Simulation summary

- Zr4NiZn3 in #123, substitutional Hg impurity at the Zn site (site 2 of 2), substitution level 1/12: DFT (PBEsol) ΔE_sub 0.27 eV
- pyrite-type platinum dinitride, substitutional Br impurity at the Pt site, substitution level 1/8: DFT (r2SCAN) ΔE_sub 6.47 eV